Calculated properties

## Na3LiPt4As4S8 (P1)
r²SCAN, over all directions results
electron effective mass: 0.61 electron masses

## tetragonal AgBa4Ga5Se12 (110) surface (P-4)
the study of adsorption in HSE06+D4 (starting from r²SCAN+rVV10's structures) results
adsorption energy of H by HSE06+D4: 0.94 eV

## Ca2Sb (I4/mmm)
r²SCAN results
calculated band gap: 0.10 eV

## tetragonal Ga3KPt4 (P4/mmm)
r²SCAN+rVV10 results
energy above competing phases: 91 meV/atom
states at Fermi level: 0.36 per eV per atom